Ta₂TiC₃ (space group I4/mmm, tetragonal), substitutional Zr impurity at the Ti site, substituted fraction x = 1/5 by DFT-PBEsol → energy of substitution 0.29 eV
MgZnO₂ (space group R-3m, rhombohedral), substitutional P impurity at the O site (next to 3 Mg and 3 Zn), substituted fraction x = 1/16 by SevenNet-l3i5+D3(BJ) (machine-learned potential) → energy of substitution 5.65 eV
tetragonal lead(II) oxide, substitutional Sn impurity at the Pb site, substituted fraction x = 1/16 by rev-vdW-DF2 → energy of substitution -0.50 eV
Mg₅Al₃ (space group Amm2, orthorhombic), substitutional Cd impurity at the Al site (site 2 of 3), substituted fraction x = 1/24 by PBE+D3(BJ) (remark: doubtful: it includes the strain energy of another functional's geometry) → energy of substitution -0.27 eV